First-principles data

When RuY3Ge2(100) surface in Pnma, no. 62 is calculated with DFT (PBEsol), the vacuum work function is 3.4 eV. When Pt3Pa(10-12) surface in P63/mmc, no. 194 is calculated with DFT (r2SCAN), the vacuum work function is 4.6 eV. We ran DFT (r2SCAN) on Sn4RhBa(041) surface in Cmcm, no. 63 and found that its vacuum work function is 3.7 eV. When NbTa3B(190) surface in Cmcm, no. 63 is calculated with r2SCAN+rVV10, the vacuum work function is 4.8 eV.